DFT results

According to r2SCAN, Hf3Zr3GaSb2 [P-62m] has a B_0 of 123 GPa.

At the Stillinger-Weber (force field) level, orthorhombic ordered CdSe0.75S0.25 [Amm2, No. 38] shows a B_0 of 52 GPa.

At the PBEsol level, tetragonal Ga2ZnV [I-4m2, No. 119] shows a B_0 of 129 GPa.

At the PBEsol level, hexagonal RuNbZrC [P-6m2, No. 187] shows a B_0 of 222 GPa.

According to GFN1-xTB (tight binding), Sn5Ge3Si4 [P3m1] has a B_0 of 62 GPa.

According to PBEsol, Co2FeAl [I4/mmm] has a B_0 of 209 GPa.

At the Stillinger-Weber (force field) level, monoclinic ordered Zn0.375Cd0.625S [Pm, No. 6] shows a B_0 of 68 GPa.

At the PBEsol level, orthorhombic Bi2CuCsS4 [Cmcm, No. 63] shows a B_0 of 48 GPa.

At the PBEsol level, monoclinic Al4Sc2As5Se [C2, No. 5] shows a B_0 of 86 GPa.

According to rVV10, Hf5S8Se2 [C2/m] has a B_0 of 38 GPa.

According to PBEsol, monoclinic Ni5Pt2Co2 [C2/m, No. 12] has a B_0 of 241 GPa.

At the PBEsol level, CsKCd2P2 [P-3m1] shows a B_0 of 33 GPa.